First-principles data

compound  method  remark  result
PdSn on top of InAlAs2(110)  r²SCAN with HSE06 band edges  this method failed its lab check  n-SBH 0.88 eV; p-SBH 0.48 eV
TiSi2 on top of Si(111), with interfacial Se  r²SCAN with HSE06 band edges  this method failed its lab check  n-SBH 0.43 eV; p-SBH 0.69 eV
VIr3 on top of β-Ga2O3(100)  r²SCAN with HSE06 band edges  this method failed its lab check  n-SBH 1.05 eV; p-SBH 3.14 eV
Nb2O5(100) covered by TaRu(101)  r²SCAN+rVV10 with HSE06 band edges  this method failed a lab check: a barrier's change between two metals on one substrate  n-SBH 0.29 eV; p-SBH 3.82 eV
Ag(001) on LiYF4(112) (scheelite structure)  r²SCAN+rVV10 with HSE06 band edges  -  n-SBH 3.80 eV
Ag3Sb on top of c-BN(001)  r²SCAN with HSE06 band edges  this method failed its lab check  n-SBH 3.33 eV; p-SBH 2.45 eV
amorphous Ba0.6Si0.4O1.4 on 4H-SiC  r²SCAN with hybrid band edges  a learned potential made the glass; this method failed a lab check: barrier for electrons  CBO (insulator − the semiconductor) 1.07 eV
Er3Si5 on top of O-terminated diamond(111)  r²SCAN with HSE06 band edges  this method failed its lab check; 4f levels left out  n-SBH 4.25 eV; p-SBH 1.05 eV
Pd2Ga on top of Si(111)  r²SCAN with HSE06 band edges  this method failed its lab check  n-SBH 0.61 eV; p-SBH 0.51 eV
LaSe on top of InGaP2(110)  r²SCAN with HSE06 band edges  this method failed its lab check  n-SBH 1.07 eV; p-SBH 0.67 eV
Fm-3m Pt(100) on F-43m ErNiSb(100)  r²SCAN+rVV10 with HSE06 band edges  this method failed a lab check: a barrier's change between two metals on one substrate; 4f levels left out  n-SBH 0.21 eV; p-SBH 0.19 eV
Hf2Pd on top of InAlAs2(110)  r²SCAN with HSE06 band edges  this method failed its lab check  n-SBH 0.34 eV; p-SBH 1.02 eV
a-Hf2In2O7/GaN  r²SCAN with hybrid band edges  a learned potential made the glass; this method failed a lab check: barrier for electrons  CBO (insulator − the semiconductor) -0.041 eV
Be on InP(001)  r²SCAN with HSE06 band edges  this method failed a lab check: a barrier's change between two contacts on one III–V crystal; this method failed a lab check: a barrier's change between two nitrides or other such compounds on Si or Ge  n-SBH 0.08 eV; p-SBH 1.26 eV
FeP2(010) covered by TiIr3(111)  r²SCAN+rVV10 with HSE06 band edges  this method failed a lab check: a barrier's change between two metals on one substrate  n-SBH 0.31 eV; p-SBH 1.30 eV
SnP3 on top of Si(111)  r²SCAN with HSE06 band edges  this method failed its lab check  n-SBH 0.02 eV; p-SBH 1.10 eV
a-Ta0.9La0.1O2.4/GaN  r²SCAN with hybrid band edges  a learned potential made the glass; this method failed a lab check: barrier for electrons  CBO (insulator − the semiconductor) 1.288 eV
MnS(100) covered by β-MoTe2(001)  r²SCAN+rVV10 with HSE06 band edges  this method failed a lab check: a barrier's change between two metals on one substrate  n-SBH 2.17 eV; p-SBH 0.65 eV
YGa2 on top of 6H-SiC(0001)  r²SCAN with HSE06 band edges  this method failed its lab check  n-SBH 1.08 eV; p-SBH 1.83 eV
NbPt2 on top of 6H-SiC(000-1)  r²SCAN with HSE06 band edges  this method failed its lab check  n-SBH 0.86 eV; p-SBH 2.05 eV
BaF2(110)/Sn(100) interface  r²SCAN+rVV10 with HSE06 band edges  -  n-SBH 3.46 eV
V3Si on top of Si(110), with interfacial Sb  r²SCAN with HSE06 band edges  this method failed its lab check  n-SBH 0.30 eV; p-SBH 0.82 eV
VSi2 on GaAs(001)  r²SCAN with HSE06 band edges  this method failed a lab check: a barrier's change between two contacts on one III–V crystal; this method failed a lab check: a barrier's change between two nitrides or other such compounds on Si or Ge  n-SBH 0.53 eV; p-SBH 0.70 eV
Fm-3m NdSb(100) on F-43m InAs(110)  r²SCAN+rVV10 with HSE06 band edges  this method failed a lab check: a barrier's change between two metals on one substrate; 4f levels left out  n-SBH -0.51 eV; p-SBH 0.80 eV